Computed values

At the detailed balance with unit sticking on rev-vdW-DF2 level, Ru(cymene)(chd) adsorbed on Ru(0001) (chd: 1,3-cyclohexadiene, cymene: p-cymene) (remark: this method missed its lab check on binding energies) shows a log10 of the desorption rate constant in s⁻¹ (200 °C) of -1.5, a log10 of the desorption rate constant in s⁻¹ (300 °C) of 2.0 and a log10 of the desorption rate constant in s⁻¹ (400 °C) of 4.4. According to detailed balance with unit sticking on r2SCAN+rVV10//rev-vdW-DF2, Al(CH3)Cl2 on Al/Co-terminated CoAl(110) (remark: the same calculation in rev-vdW-DF2 missed its lab check on binding energies; some starts fell apart, so it may be short-lived; the slab's lower magnetic state isn't used) has a log10 of the desorption rate constant in s⁻¹ (200 °C) of -2.5, a log10 of the desorption rate constant in s⁻¹ (300 °C) of 0.8 and a log10 of the desorption rate constant in s⁻¹ (400 °C) of 3.1. At the detailed balance with unit sticking on RPBE//rev-vdW-DF2 level, MoOI4 adsorbed on Si-terminated tetragonal MoSi2(112) (remark: the same calculation in rev-vdW-DF2 missed its lab check on binding energies; the surface itself rearranges; some starts fell apart, so it may be short-lived) shows a log10 of the desorption rate constant in s⁻¹ (200 °C) of -6.4, a log10 of the desorption rate constant in s⁻¹ (300 °C) of -2.1 and a log10 of the desorption rate constant in s⁻¹ (400 °C) of 0.9. According to detailed balance with unit sticking on RPBE//rev-vdW-DF2, HCN on Co/Si-terminated CoSi(100) (remark: the same calculation in rev-vdW-DF2 missed its lab check on binding energies) has a log10 of the desorption rate constant in s⁻¹ (200 °C) of 10.0, a log10 of the desorption rate constant in s⁻¹ (300 °C) of 11.1 and a log10 of the desorption rate constant in s⁻¹ (400 °C) of 11.9. At the detailed balance with unit sticking on r2SCAN+rVV10//rev-vdW-DF2 level, HCHO adsorbed on the Si-terminated Mo5Si3(110) surface (remark: the same calculation in rev-vdW-DF2 missed its lab check on binding energies) shows a log10 of the desorption rate constant in s⁻¹ (200 °C) of -3.7, a log10 of the desorption rate constant in s⁻¹ (300 °C) of 0.0 and a log10 of the desorption rate constant in s⁻¹ (400 °C) of 2.6. At the detailed balance with unit sticking on rev-vdW-DF2 level, Al(CH3)ClI adsorbed on the Al-terminated Al3Ti(110) surface (remark: this method missed its lab check on binding energies; some starts fell apart, so it may be short-lived) shows a log10 of the desorption rate constant in s⁻¹ (200 °C) of -2.0, a log10 of the desorption rate constant in s⁻¹ (300 °C) of 1.4 and a log10 of the desorption rate constant in s⁻¹ (400 °C) of 3.7. At the detailed balance with unit sticking on optB88-vdW//rev-vdW-DF2 level, SiI4/PtSi(011), Si-terminated, axes b < a < c (remark: the same calculation in rev-vdW-DF2 missed its lab check on binding energies; a pose with a barely broken bond is lower; some starts fell apart, so it may be short-lived) shows a log10 of the desorption rate constant in s⁻¹ (200 °C) of 8.7, a log10 of the desorption rate constant in s⁻¹ (300 °C) of 10.0 and a log10 of the desorption rate constant in s⁻¹ (400 °C) of 11.0. According to detailed balance with unit sticking on optB88-vdW//rev-vdW-DF2, SiH3CH3 adsorbed on Cu(111) (remark: the same calculation in rev-vdW-DF2 missed its lab check on binding energies) has a log10 of the desorption rate constant in s⁻¹ (200 °C) of 12.7, a log10 of the desorption rate constant in s⁻¹ (300 °C) of 13.2 and a log10 of the desorption rate constant in s⁻¹ (400 °C) of 13.5. According to detailed balance with unit sticking on r2SCAN+rVV10//rev-vdW-DF2, WOCl4* on Si-terminated t-WSi2(112) (remark: the same calculation in rev-vdW-DF2 missed its lab check on binding energies; some starts fell apart, so it may be short-lived) has a log10 of the desorption rate constant in s⁻¹ (200 °C) of -9.0, a log10 of the desorption rate constant in s⁻¹ (300 °C) of -4.4 and a log10 of the desorption rate constant in s⁻¹ (400 °C) of -1.3. According to detailed balance with unit sticking on optB88-vdW//rev-vdW-DF2, C2H2 on Al/Ni-terminated NiAl(110) (remark: the same calculation in rev-vdW-DF2 missed its lab check on binding energies) has a log10 of the desorption rate constant in s⁻¹ (200 °C) of -4.3, a log10 of the desorption rate constant in s⁻¹ (300 °C) of -0.6 and a log10 of the desorption rate constant in s⁻¹ (400 °C) of 2.0. According to detailed balance with unit sticking on rev-vdW-DF2, AlCl2I adsorbed on Al-terminated θ-CuAl2(001) (remark: this method missed its lab check on binding energies) has a log10 of the desorption rate constant in s⁻¹ (200 °C) of -3.5, a log10 of the desorption rate constant in s⁻¹ (300 °C) of 0.0 and a log10 of the desorption rate constant in s⁻¹ (400 °C) of 2.4. At the detailed balance with unit sticking on r2SCAN+rVV10//rev-vdW-DF2 level, CH2CHCHCH2 adsorbed on the Rh (211) facet (remark: the same calculation in rev-vdW-DF2 missed its lab check on binding energies; the slab's lower magnetic state isn't used) shows a log10 of the desorption rate constant in s⁻¹ (200 °C) of -17.0, a log10 of the desorption rate constant in s⁻¹ (300 °C) of -11.0 and a log10 of the desorption rate constant in s⁻¹ (400 °C) of -6.8. At the detailed balance with unit sticking on rev-vdW-DF2 level, C2H4 adsorbed on the Mo (321) facet (remark: this method missed its lab check on binding energies) shows a log10 of the desorption rate constant in s⁻¹ (200 °C) of -2.4, a log10 of the desorption rate constant in s⁻¹ (300 °C) of 1.0 and a log10 of the desorption rate constant in s⁻¹ (400 °C) of 3.4. At the detailed balance with unit sticking on r2SCAN+rVV10//rev-vdW-DF2 level, cyclo[C(CH2CH3)CH2CH2CH2CH] adsorbed on Ni/Si-terminated NiSi(010) (axes b < a < c) (remark: the same calculation in rev-vdW-DF2 missed its lab check on binding energies) shows a log10 of the desorption rate constant in s⁻¹ (200 °C) of -5.0, a log10 of the desorption rate constant in s⁻¹ (300 °C) of -0.9 and a log10 of the desorption rate constant in s⁻¹ (400 °C) of 2.0. At the detailed balance with unit sticking on optB88-vdW//rev-vdW-DF2 level, HI adsorbed on the Ir (111) facet (remark: the same calculation in rev-vdW-DF2 missed its lab check on binding energies; some starts fell apart, so it may be short-lived) shows a log10 of the desorption rate constant in s⁻¹ (200 °C) of 7.6, a log10 of the desorption rate constant in s⁻¹ (300 °C) of 8.8 and a log10 of the desorption rate constant in s⁻¹ (400 °C) of 9.5. According to detailed balance with unit sticking on optB88-vdW//rev-vdW-DF2, CH4 adsorbed on the W (110) facet (remark: the same calculation in rev-vdW-DF2 missed its lab check on binding energies) has a log10 of the desorption rate constant in s⁻¹ (200 °C) of 10.9, a log10 of the desorption rate constant in s⁻¹ (300 °C) of 11.0 and a log10 of the desorption rate constant in s⁻¹ (400 °C) of 11.0.